## β-Ga2O3 (space group C2/m, #12), S–C defect pair (S_O–C_O), charge +1, spin 1/2, on the O site with 3 Ga at a mean 1.91 Å and the O site with 3 Ga at a mean 1.91 Å, about C1 symmetry, nucleus: Ga with 5 O at 1.92 to 2.09 Å and 1 S at 2.35 Å, 3.32 Å from the atom with the most spin
r2SCAN on HSE06 geometries results
remark: this charge is never the stable one
e²qQ/h for ⁶⁹Ga: 7.33 MHz
spin density integrated over the atom's Voronoi cell: 0.011 electrons